Crystal; Space group; System; Functional; Remark; ¹⁷O A-tensor eigenvalue of smallest magnitude [MHz]; Principal component of A(¹⁷O) with the second-largest magnitude [MHz]; Principal component of A(¹⁷O) with the largest absolute value [MHz]; Core-polarization contribution to the ¹⁷O isotropic hyperfine coupling constant [MHz]
monoclinic ZrO2; -; Pt_Zr center, charge +2, spin 1, about C1 symmetry, nucleus: O with 1 Pt at 1.95 Å and 3 Zr at 2.27 to 2.65 Å, 3.02 Å from the atom with the most spin; HSE06; a lower, rearranged state exists; 9.42; 9.87; -55.9; 19.0
orthorhombic HfO2; Pca2_1, No. 29; V_O–Mg_Hf center, charge -1, spin 1/2, on the O site with 3 Hf at a mean 2.10 Å, about C1 symmetry, nucleus: O with 4 Hf at 2.06 to 2.25 Å, 5.46 Å from the atom with the most spin; HSE06; the electron may be partly the host's own; -10.2; -10.3; -15.1; 1.03
alpha-Al2O3; -; Pd_Al center, charge -2, spin 1/2, about C1 symmetry, nucleus: O with 3 Al at 1.75 to 1.87 Å and 1 Pd at 2.13 Å, 2.13 Å from the atom with the most spin; HSE06; -; -4.05; -4.49; -14.2; 1.93
α-quartz SiO2; P3221; C on Si's site next to interstitial Li, charge 0, spin 1/2, about C1 symmetry, nucleus: O with 1 C at 1.35 Å and 1 Si at 1.64 Å, 1.35 Å from the atom with the most spin; HSE06; -; 9.92; 11.0; -44.5; 13.3